First-principles data

Formula	Case	Functional	Remark	Minimum segregation energy over all sites, relative to the most stable bulk Mo site (negative if bound) [eV]
H solute at the bcc Mo Σ3 (110) twist boundary	boundary loaded with 1.19 solute atoms per nm²	GGA-PBEsol	the same calculation in r2SCAN missed its lab check	-0.59